Computed values

Within HSE06, interstitial Au in diamond cubic Si [Fd-3m] (charge 0, spin 1/2, about Td symmetry, nucleus: Si with 4 Si at 2.36 Å, 7.08 Å from the atom with the most spin, mean of 4 alike) (remark: this charge is never the stable one; probably depends on the cell's size) is found to have a net spin on the atom (in its Voronoi cell) of 0.001 electrons.

Within DD-PBE0 on HSE06 geometries, oxygen on the carbon site in β-SiC (3C polytype, charge +1, spin 1/2, about Td symmetry, nucleus: Si with 4 C at 1.88 to 1.92 Å, 2.99 Å from the atom with the most spin, mean of 12 alike) (remark: the cell is far too small for this state) is found to have a net spin on the atom (in its Voronoi cell) of 0.009 electrons.